HSE06@PBE predicts that HfSiO4 in Pmmm (under 5 GPa) has a theoretical direct band gap of 3.918 eV.
MACE-MPA-0 (machine-learned potential) predicts that TaNbN2 in P-6m2 (remark: without LO-TO splitting) has a top zone-centre optical mode of 566 cm⁻¹.